## tetragonal strontium titanium trioxide, Ti-site vanadium, net spin 1 μB at charge 0 and 2 μB at charge -1
HISS results
remark: depends on the cell's size; may include a distortion of the host itself; this method missed its lab check
(-1/0) CTL above the VBM: 2.68 eV
(-1/0) CTL below the CBM: 1.38 eV

## wurtzite cadmium monosulfide, point defect Au_{Cd}
r2SCAN+rVV10 with HSE06 band edges + a polaron self-interaction correction results
remark: spin-orbit coupling matters here, and is left out; less sure for a partly filled d or f shell; may be too deep; this method missed its lab check
(-1/0) CTL above the VBM: 1.09 eV
(-1/0) CTL below the CBM: 1.14 eV

## O interstitial in 3:2:1 (In:Ga:Zn) amorphous In-Ga-Zn oxide, at a site where it rests at charge 0 as a peroxide ion, with O bonded to Ga at 1.88 Å, In at 2.26 Å, and O bonded to In at 2.10 Å, In at 2.24 Å
hybrid DFT (HSE06) results
remark: a learned potential made the glass; not checked against measurements, and a related check on crystals missed; one site in one model
(-2/0) CTL above the VBM: 1.55 eV

## Zr adatom on a freestanding 2H-MoTe₂ monolayer
r2SCAN+rVV10+SOC results
remark: the same atoms are lower as another defect; such values missed their lab check
(-1/0) CTL above the VBM: 1.10 eV
(-1/0) CTL below the CBM: -0.06 eV
(0/-1) transition level referenced to vacuum: -3.85 eV

## Pb2ZrTiO6 in R3m, P on O's site, on the 9b site with 1 Zr + 1 Ti + 1 Pb neighbours at a mean 2.19 Å
r2SCAN with HSE06 band edges results
remark: an unsure finite-size correction; the host's gap is unsure; this method missed its lab check
(+3/+7) CTL above the VBM: 2.21 eV
(+3/+7) CTL below the CBM: 1.67 eV

## hafnium(IV) silicate in I4₁/amd, point defect Bi_{Hf}, net spin 1 μB at charge 0 and 0 μB at charge -1
DD-r2SCAN results
(-1/0) CTL above the VBM: 2.71 eV
(-1/0) CTL below the CBM: 5.87 eV

## 4H-carborundum in P6₃mc, Cl_{C}–Fᵢ, on the hexagonal site of C, net spin 1 μB at charge +1 and 0 μB at charge 0
hybrid DFT (HSE06) results
(0/+1) CTL above the VBM: 2.52 eV
(0/+1) CTL below the CBM: 0.62 eV

## c-diindium trioxide, Zn_{In}–Zr_{In}, in its lowest form at each charge
HSEsol results
remark: its two charges lie on unlike sites or axes; not checked against measurements
(0/+1) CTL above the VBM: 0.41 eV
∂(ε(+1/0) − E_VBM)/∂P: -8 meV/GPa
d[E_C − ε(+1/0)]/dP: 43 meV/GPa